La4SeSO12 (C2, monoclinic) by DFT-PBEsol -> mean distance from S to its 4 nearest neighbours 1.492 Å, mean distance from Se to its 4 nearest neighbours 1.658 Å
Cd4YSbS3O (Pmmm, orthorhombic) by DFT-PBE -> mean distance from S to its 4 nearest neighbours 2.649 Å
Li2H2SO5 (P21, monoclinic) by DFT-PBEsol -> mean distance from S to its 4 nearest neighbours 1.486 Å
Cd3STe2 (Cm, monoclinic) by DFT-r2SCAN -> mean distance from S to its 4 nearest neighbours 2.608 Å
Zn7HgSe4S4 (Pm, monoclinic) by DFT-PBE -> mean distance from S to its 4 nearest neighbours 2.401 Å, mean distance from Se to its 4 nearest neighbours 2.505 Å
Zn5CdTeS2Se3 (Cm, monoclinic) by DFT (LDA) -> mean distance from S to its 4 nearest neighbours 2.348 Å, mean distance from Te to its 4 nearest neighbours 2.560 Å
Zn8Cd2Te3S3Se4 (Pm, monoclinic) by DFT (LDA) -> mean distance from S to its 4 nearest neighbours 2.386 Å, mean distance from Te to its 4 nearest neighbours 2.626 Å
Zn6Cd3Mg3Se4S8 (Cm, monoclinic) by DFT-PBEsol -> mean distance from S to its 4 nearest neighbours 2.409 Å, mean distance from Se to its 4 nearest neighbours 2.522 Å
Li2GeSe2S (Cc) by DFT-PBE -> mean distance from S to its 4 nearest neighbours 2.466 Å, mean distance from Se to its 4 nearest neighbours 2.491 Å
Zn5CdTe2SSe3 (Cm, monoclinic) by DFT (LDA) -> mean distance from S to its 4 nearest neighbours 2.357 Å, mean distance from Te to its 4 nearest neighbours 2.580 Å
Zn2HgCd2SeS4 (Cm, monoclinic) by DFT-PBE -> mean distance from S to its 4 nearest neighbours 2.511 Å, mean distance from Se to its 4 nearest neighbours 2.537 Å
Zn4TeS2Se (Pm, monoclinic) by DFT-PBEsol -> mean distance from S to its 4 nearest neighbours 2.371 Å, mean distance from Te to its 4 nearest neighbours 2.552 Å